The F-C pair (F_O–C_O) in β-gallium oxide (No. 12) (charge 0, spin 1/2, on the O site with 3 Ga at a mean 1.91 Å and the O site with 3 Ga at a mean 1.87 Å, about C1 symmetry, nucleus: O with 3 Ga at 1.87 to 1.93 Å, 3.04 Å from the atom with the most spin) was studied in r2SCAN on HSE06 geometries (remark: this charge is never the stable one), where its quadrupolar coupling constant χ of oxygen-17 equals 4.84 MHz and its Voronoi spin population of the atom equals 0.012 electrons. Cr incorporated on the Hf sublattice in monoclinic hafnium oxide (No. 14) (charge -1, spin 3/2, about C1 symmetry, nucleus: O with 1 Cr at 1.94 Å and 2 Hf at 2.04 to 2.05 Å, 1.94 Å from the atom with the most spin) was studied in r2SCAN on HSE06 geometries, where its quadrupolar coupling constant χ of oxygen-17 equals -1.97 MHz and its Voronoi spin population of the atom equals 0.013 electrons. Ge on Si's site in α-quartz SiO2 (P3221) (charge -1, spin 1/2, about C1 symmetry, nucleus: O with 1 Si at 1.59 Å and 1 Ge at 1.88 Å, 1.88 Å from the atom with the most spin, mean of 2 alike) was studied in DD-PBE0 on HSE06 geometries (remark: a lower, rearranged state exists; the sign means little, as η is near 1), where its quadrupolar coupling constant χ of oxygen-17 equals -3.99 MHz. Within DD-PBE0 on HSE06 geometries, a vacancy of Sr next to interstitial H in tetragonal SrTiO3 (I4/mcm) (charge 0, spin 1/2, about C1 symmetry, nucleus: O with 2 Ti at 1.88 to 1.98 Å and 3 Sr at 2.70 to 2.78 Å, 2.76 Å from the atom with the most spin) (remark: this charge is never the stable one; some of the distortion may be the host's own; the sign means little, as η is near 1) is found to have a quadrupolar coupling constant χ of oxygen-17 of -1.07 MHz. Within r2SCAN on HSE06 geometries, a native Zr interstitial in monoclinic zirconia (No. 14) (charge +3, spin 1/2, about C1 symmetry, nucleus: O with 4 Zr at 2.05 to 2.25 Å, 2.05 Å from the atom with the most spin) is found to have a quadrupolar coupling constant χ of oxygen-17 of -1.45 MHz and a Voronoi spin population of the atom of 0.029 electrons. La incorporated on the Al sublattice in sapphire (alumina) (charge +1, spin 1/2, about C1 symmetry, nucleus: O with 4 Al at 1.88 to 2.22 Å and 1 O at 2.08 Å, with the most spin) was studied in r2SCAN on HSE06 geometries, where its quadrupolar coupling constant χ of oxygen-17 equals -6.59 MHz and its Voronoi spin population of the atom equals 0.435 electrons. Within r2SCAN on HSE06 geometries, the H-Cu pair (Hᵢ–Cu_Zn) in wurtzite zinc oxide (charge +1, spin 1/2, about Cs symmetry, nucleus: O with 4 Zn at 1.97 to 1.98 Å, 5.14 Å from the atom with the most spin) is found to have a quadrupolar coupling constant χ of oxygen-17 of -0.60 MHz and a Voronoi spin population of the atom of 0.008 electrons. Within r2SCAN on HSE06 geometries, La incorporated on the Hf sublattice in HfZrO₄ (HZO) (No. 7) (polar orthorhombic phase, Hf and Zr in alternate (001) planes, charge +1, spin 1, about C1 symmetry, nucleus: O with 1 Hf at 2.01 Å, 1 Zr at 2.15 Å, 1 O at 2.31 Å and 1 La at 2.49 Å, 2.31 Å from the atom with the most spin) (remark: a lower, rearranged state exists; the defect's images may have set the spin's place) is found to have a quadrupolar coupling constant χ of oxygen-17 of -5.28 MHz and a Voronoi spin population of the atom of 0.343 electrons. P on O's site in InGaZnO4 (P2/m) (Ga and Zn ordered in rows, charge +2, spin 1/2, on the O site with 2 Ga and 2 Zn at a mean 2.03 Å, about C1 symmetry, nucleus: O with 1 Ga at 1.96 Å and 3 In at 2.18 to 2.33 Å, 2.77 Å from the atom with the most spin) was studied in r2SCAN on HSE06 geometries (remark: this charge is never the stable one), where its quadrupolar coupling constant χ of oxygen-17 equals -1.59 MHz and its Voronoi spin population of the atom equals 0.041 electrons. Within PBEsol on HSE06 geometries, N incorporated on the O sublattice in rocksalt magnesium oxide (charge +2, spin 1/2, about C2v symmetry, nucleus: O with 6 Mg at 2.10 to 2.16 Å, 2.72 Å from the atom with the most spin, mean of 4 alike) (remark: this charge is never the stable one; the sign means little, as η is near 1) is found to have a quadrupolar coupling constant χ of oxygen-17 of 0.86 MHz.